Computed values

1. Fe3 O6 Zn1 (No. 146): r2SCAN crystallographic density Dx 5.54 g/cm3, energy above the lowest-energy combination of other phases 31 meV/atom, crystal binding energy relative to isolated atoms 4.82 eV atom⁻¹
2. Ga2 Mo1 (No. 63): r2SCAN crystallographic density Dx 8.62 g/cm3, energy above the lowest-energy combination of other phases -3 meV/atom, crystal binding energy relative to isolated atoms 3.94 eV atom⁻¹, density of states at the Fermi level 0.29 per eV per atom
3. Co1 Mo1 N2 (No. 194): r2SCAN crystallographic density Dx 7.96 g/cm3, energy above the lowest-energy combination of other phases -24 meV/atom, crystal binding energy relative to isolated atoms 5.34 eV atom⁻¹
4. Rh2O3 (P21/m): r2SCAN crystallographic density Dx 6.95 g/cm3, energy above the lowest-energy combination of other phases 172 meV/atom, crystal binding energy relative to isolated atoms 4.60 eV atom⁻¹ [expt.: Rh2O3 (rhombohedral, R-3c): density = 8.2 g/cm³]
5. Be3 N3 Nb1 (No. 194): r2SCAN crystallographic density Dx 4.85 g/cm3, energy above the lowest-energy combination of other phases 160 meV/atom, crystal binding energy relative to isolated atoms 5.69 eV atom⁻¹
6. Au1 Na2 Sb1 (No. 63): r2SCAN crystallographic density Dx 5.89 g/cm3, energy above the lowest-energy combination of other phases -54 meV/atom, crystal binding energy relative to isolated atoms 2.58 eV atom⁻¹
7. CrTiO4 (P2/c): PBE crystallographic density Dx 4.54 g/cm3, energy above the lowest-energy combination of other phases 81 meV/atom, crystal binding energy relative to isolated atoms 6.05 eV atom⁻¹, density of states at the Fermi level 0.40 per eV per atom
8. Ac1 Ba1 Li1 Te3 (No. 63): PBE crystallographic density Dx 5.63 g/cm3, energy above the lowest-energy combination of other phases 5 meV/atom, crystal binding energy relative to isolated atoms 3.94 eV atom⁻¹
9. CaPb6Ti7O21 (P4mm): r2SCAN+rVV10 crystallographic density Dx 7.45 g/cm3, energy above the lowest-energy combination of other phases 11 meV/atom, crystal binding energy relative to isolated atoms 6.01 eV atom⁻¹
10. Al1 O3 Sb1 (No. 148): rev-vdW-DF2 crystallographic density Dx 4.57 g/cm3, energy above the lowest-energy combination of other phases 12 meV/atom
11. As1 Cd1 Rb1 (No. 194): r2SCAN crystallographic density Dx 4.67 g/cm3, energy above the lowest-energy combination of other phases 13 meV/atom, crystal binding energy relative to isolated atoms 2.09 eV atom⁻¹
12. La1 Ni6 Si2 (No. 63): r2SCAN crystallographic density Dx 7.23 g/cm3, crystal binding energy relative to isolated atoms 5.00 eV atom⁻¹, density of states at the Fermi level 0.727 per eV per atom
13. Ag1 Cs1 (No. 221): r2SCAN+rVV10 crystallographic density Dx 4.89 g/cm3, crystal binding energy relative to isolated atoms 1.83 eV atom⁻¹, density of states at the Fermi level 0.028 per eV per atom
14. K1 Np1 Te2 (No. 166): PBE crystallographic density Dx 5.88 g/cm3, energy above the lowest-energy combination of other phases -68 meV/atom, crystal binding energy relative to isolated atoms 3.65 eV atom⁻¹, density of states at the Fermi level 1.46 per eV per atom
15. iron phosphate (No. 63): r2SCAN+U+rVV10 crystallographic density Dx 3.91 g/cm3, energy above the lowest-energy combination of other phases -30 meV/atom [expt.: density = 3.86 g/cm³ (ε, average of three determinations, metastable high-pressure phase, crystal structure)]
16. F3 K1 O3 Si2 (No. 216): r2SCAN crystallographic density Dx 3.33 g/cm3, energy above the lowest-energy combination of other phases 244 meV/atom, crystal binding energy relative to isolated atoms 5.35 eV atom⁻¹
17. Bi3 Mg1 Sm5 (No. 193): PBEsol crystallographic density Dx 9.27 g/cm3, density of states at the Fermi level 0.98 per eV per atom
18. Al1 Mg2 Ni1 (No. 12): r2SCAN crystallographic density Dx 3.28 g/cm3, crystal binding energy relative to isolated atoms 3.12 eV atom⁻¹, density of states at the Fermi level 0.33 per eV per atom
19. Lu2 Ni2 Pb1 (No. 65): r2SCAN crystallographic density Dx 11.44 g/cm3, energy above the lowest-energy combination of other phases -28 meV/atom, crystal binding energy relative to isolated atoms 4.68 eV atom⁻¹, density of states at the Fermi level 0.53 per eV per atom
20. ScNbCo2Sb2 (Cm): PBE crystallographic density Dx 7.63 g/cm3, crystal binding energy relative to isolated atoms 5.05 eV atom⁻¹
21. Hg7 Rb2 (No. 164): r2SCAN crystallographic density Dx 9.26 g/cm3, energy above the lowest-energy combination of other phases -5 meV/atom, crystal binding energy relative to isolated atoms 0.77 eV atom⁻¹, density of states at the Fermi level 0.31 per eV per atom
22. Cl1 F4 P1 (No. 63): r2SCAN+D4 crystallographic density Dx 2.39 g/cm3, energy above the lowest-energy combination of other phases 27 meV/atom
23. Co1 Fe1 Lu1 (No. 91): r2SCAN crystallographic density Dx 10.51 g/cm3, energy above the lowest-energy combination of other phases -26 meV/atom, crystal binding energy relative to isolated atoms 4.77 eV atom⁻¹, density of states at the Fermi level 0.49 per eV per atom
24. F3 Hg1 K1 (No. 123): r2SCAN crystallographic density Dx 5.93 g/cm3, crystal binding energy relative to isolated atoms 2.96 eV atom⁻¹